We ran r2SCAN+rVV10 on the reaction Pb* + TMEDA(g) → Pb(TMEDA)* (TMEDA = tetramethylethylenediamine) at a top Pb atom (originally bonded to 7 F) on (111) crystal plane of beta-phase PbF2, as a surface (1.35 nm² surface cell) (remark: not checked against measurements) and found that its reaction energy of the ligand's uptake is -1.14 eV. When the reaction Sn* + CH3CN(g) → Sn(CH3CN)* at a top Sn atom (originally bonded to 6 F) on SnF4(001) (1.65 nm² surface cell) is calculated with ωB97M-V//r2SCAN+rVV10 (remark: not checked against measurements), the reaction energy of the ligand's uptake is -0.97 eV. When the reaction Hf(OCH3)3* + F* + CH3OH(g) → Hf(OCH3)4* + HF(g) at the added Hf atom (originally bonded to 6 F) on HfF4(100) with a single HfF4 unit added (1.52 nm² surface cell) is calculated with HSE06-D3(BJ)//r2SCAN+rVV10 (remark: not checked against measurements), the reaction energy of the ligand's uptake is 0.59 eV. When the reaction Ga(SCH3)2* + CH3SH(g) → Ga(SCH3)3* + H* (on O) at a top Ga atom (originally bonded to 3 O) on unmodified β-Ga2O3(010) surface (1.37 nm² surface cell) is calculated with RPBE//r2SCAN+rVV10 (remark: not checked against measurements; a state may be metastable; the surface is metastable, as it has a lower form), the reaction energy of the ligand's uptake is -0.75 eV.